- gas-phase ligand exchange Cu(acac)2 + AlCl3 → Cu(acac)Cl + Al(acac)Cl2, acac: acetylacetonate: ωB97M-V on a saddle from the learned potential OrbMol-v2 (remark: not checked against measurements; DFT didn't confirm this saddle) transition-state electronic energy relative to the separated reactants (doublet path) -123.1 kJ/mol
- homogeneous gas reaction in which MoI4 and Al(CH3)3 swap ligands to yield Mo(CH3)I3 and Al(CH3)2I: ωB97M-V on a saddle from the learned potential OrbMol-v2 (remark: not checked against measurements; DFT didn't confirm this saddle) transition-state electronic energy relative to the separated reactants (triplet path) -30.3 kJ/mol
- gas-phase reaction MoO2Br2 + SiH(OSiH3)3 → Mo(OSi(OSiH3)3)(OH)Br2, second reactant: a molecular model of a hydride; surface modeled: silica: PW6B95-D3(BJ) on a saddle from the learned potential OrbMol-v2 (remark: not checked against measurements; DFT didn't confirm this saddle) transition-state electronic energy relative to the separated reactants (triplet path) 201.3 kJ/mol
- homogeneous gas reaction in which Ni(CH2CHCH2)2 and Al(CH3)3 swap ligands to yield Ni(CH2CHCH2)(CH3) and Al(CH2CHCH2)(CH3)2: ωB97M-V on a saddle from the learned potential OrbMol-v2 (remark: not checked against measurements; DFT didn't confirm this saddle) transition-state electronic energy relative to the separated reactants (singlet path, step 1 of 2) -27.0 kJ/mol
- the gas-phase abstraction Pt(MeCp)(CH3)3 + Cl → Pt(MeCp)(CH2)(CH3)2 + HCl: PBE0-D3(BJ) on a saddle from the learned potential OrbMol-v2 (remark: not checked against measurements; DFT didn't confirm this saddle) transition-state electronic energy relative to the separated reactants (doublet path) -58.0 kJ/mol
- In(CH3)3 + Si2H6 → In(SiH3)(CH3)2 + SiH3CH3 (silylation, gas phase): r2SCAN-D4 on a saddle from the learned potential OrbMol-v2 (remark: not checked against measurements; DFT didn't confirm this saddle) transition-state electronic energy relative to the separated reactants (singlet path) 120.3 kJ/mol
- abstraction SiH3N(CH3)2(g) + Cl(g) → SiH2N(CH3)2(g) + HCl(g): ωB97M-V on a saddle from the learned potential OrbMol-v2 (remark: not checked against measurements; DFT didn't confirm this saddle) transition-state electronic energy relative to the separated reactants (doublet path) -3.0 kJ/mol
- MoBr4 + Si2H6 → Mo(SiH3)Br3 + SiH3Br (silylation, gas phase): PBE0-D3(BJ) on a saddle from the learned potential OrbMol-v2 (remark: not checked against measurements; DFT didn't confirm this saddle) transition-state electronic energy relative to the separated reactants (triplet path) 76.5 kJ/mol
- the gas-phase oxidative addition NiCl2 + HCl → NiHCl3: r2SCAN-D4 on a saddle from the learned potential OrbMol-v2 (remark: not checked against measurements; DFT didn't confirm this saddle) transition-state electronic energy relative to the separated reactants (triplet path) 173.1 kJ/mol
- MoF6 + SiH4 → Mo(SiH3)F5 + HF (silylation, gas phase): ωB97M-V on a saddle from the learned potential OrbMol-v2 (remark: not checked against measurements; DFT didn't confirm this saddle) transition-state electronic energy relative to the separated reactants (singlet path) 179.5 kJ/mol
- gas-phase oxidative addition IrCp(CO) + HI → IrHCpI(CO): PBE0-D3(BJ) on a saddle from the learned potential OrbMol-v2 (remark: not checked against measurements; DFT didn't confirm this saddle; strong spin-orbit coupling is left out) transition-state electronic energy relative to the separated reactants (triplet path) -2.5 kJ/mol
- gas-phase reaction between WO2Cl2 and BCl3 yielding the addition product WO(BCl2O)Cl3: r2SCAN-D4 on a saddle from the learned potential OrbMol-v2 (remark: not checked against measurements; DFT didn't confirm this saddle) transition-state electronic energy relative to the separated reactants (singlet path) -6.2 kJ/mol
- homogeneous gas reaction in which MoO2I2 and BH3 swap ligands to yield MoH(O)2I and BH2I: PW6B95-D3(BJ) on a saddle from the learned potential OrbMol-v2 (remark: not checked against measurements; DFT didn't confirm this saddle) transition-state electronic energy relative to the separated reactants (singlet path, step 2 of 2) -26.9 kJ/mol
- homogeneous gas reaction in which WOCl4 and AlI3 swap ligands to yield WOCl3I and AlClI2: PBE0-D3(BJ) on a saddle from the learned potential OrbMol-v2 (remark: not checked against measurements; DFT didn't confirm this saddle) transition-state electronic energy relative to the separated reactants (singlet path) -19.1 kJ/mol
- bimolecular gas-phase insertion step SiCl2 + In(CH3)3 → In(SiCl2CH3)(CH3)2: r2SCAN-D4 on a saddle from the learned potential OrbMol-v2 (remark: not checked against measurements; DFT didn't confirm this saddle) transition-state electronic energy relative to the separated reactants (singlet path) -24.9 kJ/mol
- RhCl3 + SiH4 → Rh(SiH3)Cl2 + HCl (silylation, gas phase): ωB97M-V on a saddle from the learned potential OrbMol-v2 (remark: not checked against measurements; DFT didn't confirm this saddle; a ground state's spin is unsure) transition-state electronic energy relative to the separated reactants (singlet path, step 1 of 2) -66.8 kJ/mol, transition-state electronic energy relative to the separated reactants (singlet path, step 2 of 2) -87.9 kJ/mol